DFT results

According to r2SCAN meta-GGA, an O atom (neighbours Ga at 1.84 Å (which has 4 O), Ga at 1.86 Å (3 O), Zn at 1.91 Å (4 O); 2.99 Å from the defect) at an O vacancy with one H 3.6 Å away (charge 0; as H on metal; the missing O was bonded to 1 In, 2 Ga and 1 Zn; the metals nearest to the vacant site are Ga at 1.8 Å, Zn at 2.7 Å, Ga at 3.0 Å, Ga at 3.4 Å and Ga at 3.7 Å) in low-density a-InGaZnO4 (ρ = 4.75 g/cm³) (remark: a learned potential made the glass; this form is never the stable one in HSE06) has a s-orbital spin population in the atom's PAW sphere of 0.010 electrons and a p contribution to the atom's net spin in its projector augmented-wave (PAW) sphere of 0.063 electrons. According to r2SCAN meta-GGA, an O atom (neighbours In at 2.13 Å (which has 5 O), In at 2.20 Å (4 O), In at 2.23 Å (6 O), In at 2.36 Å (6 O); 3.44 Å from the defect) at an O vacancy holding one H (charge 0; as H on metal; the missing O was bonded to 4 In; nearest metals In at 1.9 Å, In at 2.0 Å, In at 2.5 Å, In at 2.9 Å and In at 4.1 Å) in amorphous In-Ga-Zn oxide (In:Ga:Zn = 10:1:1) (remark: a learned potential made the glass; it may ionize in a larger cell; this form is never the stable one in HSE06) has a s-orbital spin population in the atom's PAW sphere of 0.006 electrons and a p contribution to the atom's net spin in its projector augmented-wave (PAW) sphere of 0.043 electrons.